HSE06 run on MoPb2 in I4/mcm finished: cell volume per atom = 22.3 Å³ per atom
BEEF-vdW run on Cd1 Ge1 Ru3 Si1 in #139 finished: cell volume per atom = 14.7 Å³ per atom